Computed values

DFT-PBE run on Lu4CoGa12 [Im-3m] finished: largest local magnetic moment (spin contribution) = 0.000 μB
DFT (LDA) run on WMoS3Te [P3m1], +3% biaxial strain in the (0001) plane (remark: doubtful: the gap is so narrow that the bands may be crossed or inverted) finished: computed smallest valence-to-conduction band gap at the same k-point = 0.912 eV
optB86b-vdW run on Fe2Co [Fmmm] finished: mean atomic volume = 11.2 A^3/atom
DFT-PBE run on TiTaRuAl [P4mm], in the TiTaRuCo lattice finished: average DOS within approximately ±0.2 eV of the Fermi level = 1.067 states/eV per atom, Fermi velocity averaged over the Fermi surface = 1.873 10⁵ m/s, Drude plasma energy ħω_p averaged over directions = 2.710 eV, in-plane Drude plasma frequency = 2.962 eV, unscreened plasma frequency along c = 2.119 eV, orientation-averaged ρλ product = 16.39 10⁻¹⁶ Ω m²